* amorphous In-Ga-Zn oxide (In:Ga:Zn = 1:3:2), Ga atom (neighbours O at 1.78, 1.83, 1.88 and 2.04 Å; nearest metal Ga at 2.85 Å; 3.0 Å from the defect) at an O vacancy (charge +2; the missing O was bonded to 1 In and 2 Ga; nearest metals Ga at 2.2 Å, In at 2.6 Å, Ga at 3.0 Å, Zn at 3.4 Å and In at 3.5 Å): LAK ΔSCF on r2SCAN geometries (remark: not checked against measurements; a learned potential made the glass; includes a lasting rearrangement of the glass; without the cell's charged background, about 0.2 eV higher per unit of positive charge) core-level Ga 2p binding-energy shift (relative to its element's mean in the defect-free film) 0.68 eV
* Si<sub>2</sub>N<sub>2</sub>O on (001) silicon, Si dangling bond (backed by three Si, a centre of the Pb family) near the interface, 0.8 Å into the Si from interface 1, total charge 0, reaction: Si• + H2 → Si-H + H: r2SCAN meta-GGA (remark: one path at one site in one model; the released atom ends up bonded, not free; an end point may not be fully relaxed; the path dips below its start; the products have a lower arrangement; the same calculation in HSE06 missed its lab check) reaction energy (final less initial state) 0.24 eV
* aqueous oxidation of the Si-H bond of Si(SiH3)(NH2)(OH)-H (a cluster model of silicon with nitrogen) by HO2⁻, 3 extra explicit H2O, [etchant] = 1 M, multistep oxidation, not the lowest path found: DLPNO-CCSD(T)/CBS//B3LYP-D4 plus ωB97M-V/SMD solvation (remark: this method missed its lab check; rough, as a constrained structure stands in for a saddle) Gibbs energy barrier at 25 °C (largest rise from the reactants or any minimum reached first) 56.8 kJ/mol
* HI adsorbed on the clean Rh(111) surface, coverage 1.01 × 10¹⁴ cm⁻², molecular state: RPBE (remark: the same calculation in r2SCAN+rVV10 missed its lab check; at best metastable, as a reacted form is lower in r2SCAN+rVV10) adsorption energy (negative if bound) -0.18 eV
* isolated neutral He–Ru diatomic system, lowest electronic state found, relative to the separated-atom limit: scalar-relativistic MP2 (remark: not checked against measurements) interaction energy (0.07 Å apart) 10362.3 eV, interaction energy (0.1 Å apart) 6033.9 eV, interaction energy (0.125 Å apart) 4166.8 eV, interaction energy (0.15 Å apart) 3017.4 eV, interaction energy (0.25 Å apart) 1147.1 eV, interaction energy (0.3 Å apart) 788.5 eV
* VRh (P4/mmm), r2SCAN structure: HSE06 + Boltzmann transport with a constant mean free path (remark: not checked against measurements; the lattice has imaginary phonons at 295 K in one or more functionals) transverse orbital magnetoresistance Δρ/ρ (averaged over three axes, with field times mean free path at 100 T nm) 0.31 %, transverse orbital magnetoresistance Δρ/ρ (averaged over three axes, with field times mean free path at 1000 T nm) 9.8 %, longitudinal orbital magnetoresistance Δρ/ρ (averaged over three axes, with field times mean free path at 100 T nm) 0.12 %, longitudinal orbital magnetoresistance Δρ/ρ (averaged over three axes, with field times mean free path at 1000 T nm) 3.9 %
* pseudomorphic Ru on Ag(111), 2 monolayers: r2SCAN+rVV10 work function 4.65 eV, shortest distance from the first layer to substrate Ag 2.86 Å, Bader charge per atom of the first layer 0.06 e, magnitude of the top layer's Hirshfeld spin moment per atom 0.00 μB, top layer's d-band centre relative to the Fermi level -1.59 eV
* indium gallium zinc oxide (P2/m), Zn antisite on the Ga site (Zn<sub>Ga</sub>), Ga and Zn ordered in rows, charge 0, spin 1/2, about Cs symmetry, nucleus: Zn with 5 O at 1.96 to 2.17 Å, 2.07 Å from the atom with the most spin, mean of 2 alike: HSE06 hybrid DFT (remark: the isotropic part lacks core polarization) isotropic ⁶⁷Zn hyperfine coupling a -11.3 MHz, axial ⁶⁷Zn hyperfine coupling b (A∥ = a + 2b) -0.57 MHz